{"compound": "Pb5SSeTe3", "space_group": "No. 107", "method": "PET-MAD-S 1.6 (machine-learned potential)", "volume [Å³/atom]": 32.5}